Calculated properties

[rev-vdW-DF2//r2SCAN+rVV10] initially bare rutile TiO2(110) surface at HF coverage of 2.6 nm⁻², 1.15 nm^2 surface supercell (remark: a rebuilt layer, which a real surface needn't reach; sensitive to the slab's thickness): surface-modification-induced change in vacuum level relative to the electrostatic potential at the slab center = 0.07 eV
[RPBE//r2SCAN+rVV10] reconstructed, initially clean β-Si3N4(0001) slab with 3 F substituted for each of 2.7 N atoms per nm², 1.50 nm^2 surface supercell (remark: a rebuilt layer, which a real surface needn't reach; this coverage is unstable against its neighbours, or a lower structure was missed): surface-modification-induced change in vacuum level relative to the electrostatic potential at the slab center = 0.81 eV
[r2SCAN+rVV10] HF-covered hydroxylated monoclinic HfO2(-111) (terminal OH 2.3 nm⁻², bridging OH 2.3 nm⁻², HF 3.1 nm⁻²), 1.31 nm^2 surface supercell: surface-modification-induced change in vacuum level relative to the electrostatic potential at the slab center = 0.03 eV
[r2SCAN+rVV10] initially bare InP(110), after adsorbing 8.2 HCl per nm², 1.47 nm² cell (remark: a rebuilt layer, which a real surface needn't reach; this method missed its lab check on level shifts): surface-modification-induced change in vacuum level relative to the electrostatic potential at the slab center = 0.80 eV
[HSE06//r2SCAN+rVV10] a rearranged form of amorphous SiO2 with F, after replacing 1.4 O per nm² by 2 F each, 1.45 nm² cell (remark: one patch of a glass that a learned potential made): surface-modification-induced change in vacuum level relative to the electrostatic potential at the slab center = 0.03 eV
[RPBE//r2SCAN+rVV10] H-covered bixbyite In2O3(111) (6.8 H/nm², initially bare), 1.78 nm^2 surface supercell (remark: a rebuilt layer, which a real surface needn't reach; electrons probably enter the slab's conduction band, so it's sensitive to the cell and method): surface-modification-induced change in vacuum level relative to the electrostatic potential at the slab center = -0.88 eV
[HSE06//r2SCAN+rVV10] a rearranged form of hydroxylated hexagonal La2O3(0001), with OH, after replacing 0.8 OH per nm² by F, 1.20 nm² cell: surface-modification-induced change in vacuum level relative to the electrostatic potential at the slab center = 0.04 eV
[HSE06//r2SCAN+rVV10] 2D MoS2 (one monolayer thick) after swapping 2.9 S atoms per square nanometre for F, 1.40 nm^2 surface supercell: surface-modification-induced change in vacuum level relative to the electrostatic potential at the slab center = 0.13 eV